Calculated properties

TlBaI3 [R-3, #148] was studied in HSEsol, where its cell volume per atom equals 50 Å^3/atom.

Zr2Mn4ZnN2 [I4mm, #107] was studied in r2SCAN+rVV10, where its ΔEf equals -0.9 eV per atom.

Within r2SCAN+rVV10, Cs3Cr3Te4 [P6_3/m, #176] is found to have a calculated band-gap energy of 0.3 eV.

Within r2SCAN meta-GGA, monazite-type CaSO4 is found to have a ΔEf of -2.4 eV per atom. Measurements on CaSO4 (orthorhombic, Cmcm) find a formation enthalpy of -1434.1 kJ/mol (298 K).